First-principles data

CuPd$_{3}$O$_{4}$ (Cmmm)
functional: r²SCAN+rVV10
remark: without scattering by electrons or spins
lattice thermal conductivity along the a axis at room temperature from the Boltzmann transport equation with r2SCAN: 54.26 W m⁻¹ K⁻¹
κ$_{lat}$,b (300 K, BTE, r2SCAN): 71.07 W m⁻¹ K⁻¹
lattice thermal conductivity κ$_{L}$ in the c direction at room temperature from the phonon BTE with the r2SCAN functional: 62.68 W m⁻¹ K⁻¹
isotope-pure κ$_{ph}$ at room temperature, averaged over directions (BTE, r2SCAN): 68.88 W m⁻¹ K⁻¹
κ$_{L}$ along the highest-κ direction at room temperature (r2SCAN, BTE): 71.07 W m⁻¹ K⁻¹

NaMnTe$_{2}$ (P$\bar{3}$m1)
functional: G0W0@PBEsol
electron IMFP at 5 eV from PBEsol-based G0W0: 1.1 nm
PBEsol+G0W0 quasiparticle lifetime of holes 2 eV below the Fermi level: 2.7 fs
inelastic mean free path λ$_{h}$ for holes at 2 eV from one-shot GW with a PBEsol starting point: 0.9 nm

ScLuH2O2 (P-4m2)
functional: DFT-r2SCAN
rigidity modulus: 85 GPa
elastic modulus (E): 214 GPa

SnGeSi4 (P2/m)
functional: Boltzmann equation in the hybrid HSE06
relative coherence contribution to the lattice thermal conductivity at room temperature (BTE, HSE06): 1.28 %
HSE06 anisotropy ratio (max/min) of the lattice thermal conductivity at room temperature: 3.4
HSE06 lattice thermal conductivity along the least conductive direction at room temperature: 7.96 W m⁻¹ K⁻¹
average frequency-normalised phonon broadening at room temperature at the HSE06 level: 0.5 %

GeTeO5 (C2/c), (100) surface
functional: DFT-r2SCAN
γ$_{surf}$: 0.97 J/m^2

CuBeSe$_{2}$ (P$\bar{4}$m2), spin-orbit: if heavy
functional: DFT-r2SCAN
electrical resistivity of a square nanowire 8 nm wide at room temperature (r2SCAN, with any SOC correction): 40.0 uOhm cm

Mn2TaAl (Fm-3m)
functional: DFT-r2SCAN
cell volume per atom: 14.6 Å^3/atom

Ta$_{4}$Be$_{2}$C$_{5}$ (P$\bar{3}$m1)
functional: r²SCAN, from the Fermi surface
average plasma frequency: 5.04 eV